Simulation summary

MgCdSSe (space group R3m), -1.5% uniaxial strain along [0001]
functional: MACE-MPA-0 (machine-learned potential)
E_strained − E_unstrained: 1.149 meV atom⁻¹
longitudinal stress in uniaxial tension (+) or compression (−): -0.910 GPa

In3Al2N4As (space group Imm2, No. 44), (001) plane strained biaxially by +0.8%
functional: PET-MAD-S 1.6 (machine-learned potential)
E_strained − E_unstrained: 0.903 meV atom⁻¹
average in-plane stress (σxx + σyy)/2 (tensile > 0): 1.170 GPa

Sr3Al3Si2SbO14 (space group P321, No. 150), (0001) plane strained biaxially by +1.5%
functional: MACE-MPA-0 (machine-learned potential)
E_strained − E_unstrained: 3.084 meV atom⁻¹
average in-plane stress (σxx + σyy)/2 (tensile > 0): 2.456 GPa

CdAl2SnO6 (space group P-3m1, No. 164), (0001) plane strained biaxially by +2%
functional: r²SCAN+D3(BJ)
E_strained − E_unstrained: 3.791 meV atom⁻¹

Sn3S (space group Pmm2, No. 25), (001) plane strained biaxially by +2%
functional: r2SCAN meta-GGA
E_strained − E_unstrained: 7.223 meV atom⁻¹
average in-plane stress (σxx + σyy)/2 (tensile > 0): 2.088 GPa

NaBiS2 (space group I41/amd, No. 141), uniaxially strained by -0.5% along [110]
functional: GGA-PBEsol
E_strained − E_unstrained: 0.139 meV atom⁻¹
longitudinal stress in uniaxial tension (+) or compression (−): -0.362 GPa

CsCl-type CsBr (space group Pm-3m, No. 221), -2.4% biaxial strain parallel to (110), zero out-of-plane strain
functional: PET-OMAD-S (machine-learned potential)
E_strained − E_unstrained: 5.579 meV atom⁻¹
average in-plane stress (σxx + σyy)/2 (tensile > 0): -1.054 GPa

trigonal GeSb4Te7, sheared by +1.5% between the [0001] and [1-100] axes
functional: SCAN+rVV10
E_strained − E_unstrained: 0.680 meV atom⁻¹
τ: 0.478 GPa

Sn4SSe3 (space group C2/m, No. 12), -2.4% [001] uniaxial strain, lateral dimensions fixed
functional: r2SCAN meta-GGA
E_strained − E_unstrained: 4.808 meV atom⁻¹
longitudinal stress in uniaxial tension (+) or compression (−): -2.391 GPa

CoPt2Cu2 (space group P-3m1, No. 164), uniaxially strained by +1.2% along [0001]
functional: EAM (force field)
E_strained − E_unstrained: 0.998 meV atom⁻¹
longitudinal stress in uniaxial tension (+) or compression (−): 2.096 GPa

VPdAu (space group Pmmm, No. 47), uniaxially strained by +1% along [001]
functional: PET-OMat-S (machine-learned potential)
E_strained − E_unstrained: 0.804 meV atom⁻¹
longitudinal stress in uniaxial tension (+) or compression (−): 1.643 GPa

UAuSb2 (space group P4/nmm, No. 129), (001) plane strained biaxially by +2%
functional: SevenNet-0 (machine-learned potential)
E_strained − E_unstrained: 4.703 meV atom⁻¹
average in-plane stress (σxx + σyy)/2 (tensile > 0): 1.562 GPa

corundum-type Ga2O3, sheared by +6.75% between the [11-20] and [1-100] axes
functional: GFN1-xTB (tight binding)
E_strained − E_unstrained: 7.188 meV atom⁻¹
τ: 3.289 GPa

Cs2AuBi (space group Cmcm, No. 63), (100) plane strained biaxially by -1.5%
functional: MACE-MPA-0 (machine-learned potential)
E_strained − E_unstrained: 1.729 meV atom⁻¹
average in-plane stress (σxx + σyy)/2 (tensile > 0): -0.400 GPa

Nb6MnMg (space group Pm-3, No. 200), uniaxially strained by -2.4% along [111]
functional: MACE-MPA-0 (machine-learned potential)
E_strained − E_unstrained: 4.136 meV atom⁻¹
longitudinal stress in uniaxial tension (+) or compression (−): -2.985 GPa

HfO2 (space group Pbcn, No. 60), uniaxially strained by +1.5% along [001]
functional: r2SCAN meta-GGA
E_strained − E_unstrained: 1.903 meV atom⁻¹
longitudinal stress in uniaxial tension (+) or compression (−): 3.543 GPa

anatase (TiO2), (001) plane strained biaxially by +1%
functional: r2SCAN meta-GGA
E_strained − E_unstrained: 2.250 meV atom⁻¹
average in-plane stress (σxx + σyy)/2 (tensile > 0): 3.035 GPa

W3Se3S2Te (space group Cm, No. 8), sheared by +2.25% between the [100] and [010] axes
functional: MACE-MPA-0+D3(BJ) (machine-learned potential)
E_strained − E_unstrained: 2.470 meV atom⁻¹
τ: 1.753 GPa

Cu2ZnCdGa2S6 (space group P1, No. 1), (001) plane strained biaxially by +2.4%
functional: PET-OMAD-S (machine-learned potential)
E_strained − E_unstrained: 10.05 meV atom⁻¹
average in-plane stress (σxx + σyy)/2 (tensile > 0): 3.365 GPa

wurtzite InSb, +2.4% [0001] uniaxial strain, lateral dimensions fixed
functional: MS-PBEl
E_strained − E_unstrained: 6.075 meV atom⁻¹
longitudinal stress in uniaxial tension (+) or compression (−): 1.973 GPa

In4Te3 (space group Pnnm, No. 58), (100) plane strained biaxially by -4.5%
functional: PET-OMat-S+D3(BJ) (machine-learned potential)
E_strained − E_unstrained: 26.57 meV atom⁻¹
average in-plane stress (σxx + σyy)/2 (tensile > 0): -2.951 GPa

6H hexagonal perovskite Ba3SrTa2O9, (0001) plane strained biaxially by +0.8%
functional: GGA-PBEsol
E_strained − E_unstrained: 0.948 meV atom⁻¹
average in-plane stress (σxx + σyy)/2 (tensile > 0): 1.298 GPa

WTiSn2Se8 (space group C2/m, No. 12), (001) plane strained biaxially by -1%
functional: r2SCAN meta-GGA
E_strained − E_unstrained: 1.198 meV atom⁻¹
average in-plane stress (σxx + σyy)/2 (tensile > 0): -0.730 GPa

In2GaAlSb4 (space group Amm2, No. 38), +1% biaxial strain parallel to (001), zero out-of-plane strain
functional: r2SCAN meta-GGA
E_strained − E_unstrained: 2.147 meV atom⁻¹
average in-plane stress (σxx + σyy)/2 (tensile > 0): 1.059 GPa

ZrSn2S4Se2 (space group Cm, No. 8), +2.4% [010] uniaxial strain, lateral dimensions fixed
functional: PET-OMat-S+D3(BJ) (machine-learned potential)
E_strained − E_unstrained: 4.692 meV atom⁻¹
longitudinal stress in uniaxial tension (+) or compression (−): 2.617 GPa

Ni2PtAl3 (space group P3m1, No. 156), (10-10) plane strained biaxially by -0.5%
functional: PET-MAD-S 1.6 (machine-learned potential)
E_strained − E_unstrained: 0.560 meV atom⁻¹
average in-plane stress (σxx + σyy)/2 (tensile > 0): -1.343 GPa

TiPd3 (space group Pmmn, No. 59), +3% biaxial strain parallel to (001), zero out-of-plane strain
functional: MEAM (force field)
E_strained − E_unstrained: 30.38 meV atom⁻¹
average in-plane stress (σxx + σyy)/2 (tensile > 0): 9.980 GPa

Al4Zr2C5 (space group R-3m, No. 166), (10-10) plane strained biaxially by +0.75%
functional: MACE-MPA-0 (machine-learned potential)
E_strained − E_unstrained: 1.542 meV atom⁻¹
average in-plane stress (σxx + σyy)/2 (tensile > 0): 2.675 GPa

K2NiF4-type Ba2SnO4, uniaxially strained by +1% along [110]
functional: rigid-ion Morse (force field)
E_strained − E_unstrained: 0.859 meV atom⁻¹
longitudinal stress in uniaxial tension (+) or compression (−): 1.671 GPa

Mg5PdIn2 (space group I4/mmm), +1% biaxial strain in the (001) plane, other dimensions held
functional: GGA-PBEsol
E_strained − E_unstrained: 1.563 meV atom⁻¹
average in-plane stress (σxx + σyy)/2 (tensile > 0): 1.278 GPa

LaLu2TaO7 (space group Cmcm, No. 63), (001) plane strained biaxially by -0.75%
functional: SevenNet-0+D3(BJ) (machine-learned potential)
E_strained − E_unstrained: 1.366 meV atom⁻¹
average in-plane stress (σxx + σyy)/2 (tensile > 0): -2.216 GPa

Sc5CoGa4 (space group P4/mmm, No. 123), (001) plane strained biaxially by -2%
functional: GGA-PBEsol
remark: doubtful
E_strained − E_unstrained: 2.889 meV atom⁻¹